Task: estimate the r2SCAN meta-GGA result for interstitial S in Hf3ZrN4 (space group P63/mmc) (remark: with one N atom pushed out of its site).
Answer: ΔV_rel(S_i) 22.6 Å³

Q: What does r2SCAN meta-GGA give for a S interstitial defect in hexagonal intermetallic IrZn15 (space group #187)?
A: The ΔV_rel(S_i) is 73.4 Å³ and the ΔM_tot of the cell on adding one S atom is 0.00 Bohr magnetons.